| Formula | Symmetry | System | Method | Remark | Result | experiment |
|---|---|---|---|---|---|---|
| tellurobismuthite (Bi<sub>2</sub>Te<sub>3</sub>) | - | start: r²SCAN | G0W0@r2SCAN | - | smallest direct energy gap from single-shot GW with r²SCAN orbitals and eigenvalues 0.73 eV; difference between the direct and fundamental band gaps (G0W0 from r2SCAN) 0.00 eV | smallest direct gap = 0.18 eV |
| LaPrAl | P63/mmc | - | r2SCAN | 4f moments left out | net magnetization 0.00 Bohr magnetons per atom | - |
| MnCu<sub>8</sub> | I4/mmm, No. 139 | - | r2SCAN+rVV10 | - | density 8.90 g/cm3; decomposition energy (negative if stable) 22 meV atom⁻¹; cohesive energy per atom 4.06 eV/atom; Fermi-level density of states 0.37 per eV per atom | - |
| IrAl5 | I4/mcm | (001) surface | r2SCAN | - | E<sub>surf</sub> 1.35 J m⁻² | - |